Calculated properties

With PBEsol, we obtain for magnesium-doped zinc blende BeO, 50 at.% on the cation sublattice (zero stress, one Be24Mg24O48 special quasirandom structure (SQS)) (remark: not checked against measurements) an E − Ewz of 69.0 meV per formula unit.
Calculations on beryllium and tin co-doped GaN, hexagonal BN-like polymorph with planarity enforced, 12.5% and 12.5% of cation sites respectively (zero stress, one Ga36Be6Sn6N48 special quasirandom structure (SQS)) with LDA (remark: not checked against measurements) yield an E − Ewz of 412.1 meV per formula unit.
With LDA, we obtain for ZnS, layered hexagonal, buckling suppressed by constraint, Ca dopant on 33.3% of cation sites (zero stress, one Zn32Ca16S48 special quasirandom structure (SQS)) (remark: not checked against measurements) an E − Ewz of 150.2 meV per formula unit.
With RPA@r²SCAN on r²SCAN+rVV10 geometries, we obtain for zinc blende ZnS (unstrained) (remark: not checked against measurements) an E − Ewz of -2.8 meV per formula unit.
Calculations on zinc blende ZnO doped with Ge on 4.17% of cation sites, charge-compensated by cation vacancies on 4.17% of cation sites (zero stress, one Zn44Ge2O48 special quasirandom structure (SQS)) with r2SCAN (remark: not checked against measurements) yield an E − Ewz of 21.0 meV per formula unit.
With r²SCAN+rVV10, we obtain for rock salt Al0.67Sc0.33N with Hf on 2.08% of the cation sites and C on 2.08% of the anion sites (stress-free, one quasi-random Al31Sc16HfCN47 cell) (remark: this method missed its lab check) an E − Ewz of 96.7 meV per formula unit.
Calculations on calcium-doped ZnS, rocksalt phase, doping level 41.7% of cation sites (zero stress, one Zn28Ca20S48 special quasirandom structure (SQS)) with r²SCAN+rVV10 (remark: this method missed its lab check) yield an E − Ewz of 40.1 meV per formula unit.
Calculations on cubic rocksalt (B1) Al0.67Sc0.33N with magnesium and silicon substituting 4.17% and 4.17% of the cations, respectively (zero stress, one Al28Sc16Si2Mg2N48 special quasirandom structure (SQS)) with HSE06 on r²SCAN+rVV10 geometries (remark: the same calculation in r2SCAN+rVV10 missed its lab check) yield an E − Ewz of 120.9 meV per formula unit.
With r²SCAN+rVV10, we obtain for chromium-doped zinc blende GaN, 8.33 at.% on the cation sublattice (zero stress, one Ga44Cr4N48 special quasirandom structure (SQS)) (remark: not checked against measurements) an E − Ewz of 2.2 meV per formula unit.
Calculations on zinc blende Al0.67Sc0.33N co-doped with 8.33% Ca and 8.33% Ti on the cation sites (zero stress, one Al24Sc16Ti4Ca4N48 special quasirandom structure (SQS)) with r²SCAN+rVV10 (remark: not checked against measurements) yield an E − Ewz of 125.2 meV per formula unit.
Calculations on cubic rocksalt (B1) GaN with strontium and tin substituting 4.17% and 4.17% of the cations, respectively (zero stress, one Ga44Sr2Sn2N48 special quasirandom structure (SQS)) with r²SCAN+rVV10 (remark: this method missed its lab check) yield an E − Ewz of 804.2 meV per formula unit.
With r2SCAN, we obtain for Zn/O co-doped Al0.67Sc0.33N (4.17% Zn on metal sites, 4.17% O on anion sites) constrained to the flat-layered hexagonal geometry (zero stress, one Al30Sc16Zn2N46O2 special quasirandom structure (SQS)) (remark: not checked against measurements) an E − Ewz of 92.9 meV per formula unit.
Calculations on rock salt ZnO with Li on 25% of the cation sites and In on 25% of the cation sites (stress-free, one quasi-random Zn24Li12In12O48 cell) with r²SCAN+rVV10 (remark: this method missed its lab check) yield an E − Ewz of -73.9 meV per formula unit.
With PBEsol, we obtain for zinc blende ZnO co-doped with 4.17% Li and 4.17% Sc on the cation sites (zero stress, one Zn44Li2Sc2O48 special quasirandom structure (SQS)) (remark: not checked against measurements) an E − Ewz of 23.5 meV per formula unit.
Calculations on rock salt GaN with As on 2.08% of the anion sites (fully relaxed Ga48N47As supercell) with LDA (remark: the same calculation in r2SCAN+rVV10 missed its lab check) yield an E − Ewz of 903.2 meV per formula unit.
Calculations on layered hexagonal (held flat) AlN with B on 8.33% of the cation sites and Gd on 8.33% of the cation sites (stress-free, one quasi-random Al40B4Gd4N48 cell) with LDA (remark: not checked against measurements) yield an E − Ewz of 251.2 meV per formula unit.